We ran TASK on r2SCAN geometries on InGaZnO4 (R3m) containing 1.4×10²¹ cm⁻³ of Si_In defects (11.1% of In sites) (crystal with separate Ga and Zn layers, neutral dopants in a periodic supercell, undoped r2SCAN lattice parameters, without SOC) (remark: not checked against measurements) and found that its Fermi energy measured from the bottom of the conduction band for rigid filling of the undoped host bands with as many electrons is 1.249 eV and its rigid-band density of states at the Fermi level of the undoped host at the same electron concentration is 2.1e+21 per eV per cm³.

We ran r²SCAN on Si3Ge (P-4m2) doped with 3.8×10²⁰ cm⁻³ phosphorus (3.12% of the Ge sites) (ordered alloy supercell, periodic charge-neutral doping, pristine r2SCAN lattice constants, SOC not included) (remark: not checked against measurements; the sampled k-points may miss some valleys) and found that its Fermi level relative to the conduction band minimum of the undoped host at the same electron concentration with a jellium background is 0.298 eV.

We ran TASK on r2SCAN geometries on crystalline germanium (Fd-3m) with 3.4×10²⁰ cm⁻³ of bismuth impurities occupying 0.781% of the lattice sites (neutral dopants in a periodic supercell, undoped r2SCAN lattice parameters, without SOC, CBM taken at L) (remark: not checked against measurements; the sampled k-points may miss some valleys) and found that its E_F − E_CBM is 0.275 eV.

When Ta-substituted SnO2 (P42/mnm, Sn-site dopant fraction x = 6.25%, N_Ta = 1.7×10²¹ cm⁻³) (neutral dopants arranged periodically, fixed undoped r2SCAN cell, without spin-orbit interaction) is calculated with r²SCAN (remark: not checked against measurements), the Fermi energy measured from the bottom of the conduction band for rigid filling of the undoped host bands with as many electrons is 1.580 eV and the rigid-band density of states at the Fermi level of the undoped host at the same electron concentration is 2.3e+21 per eV per cm³.